Calculated properties

Within DFT-PBEsol, the (11-20) surface of Pt3Cu4 [R3m] (4.0 Å film) is found to have a work function of 5.04 eV. Within HSE12s, a (11-20) slab of Au2Cu3InSn6 [R-3] (7.5 Å thick film) is found to have a density of states within about 0.2 eV of the Fermi level of 0.356 states/eV per atom.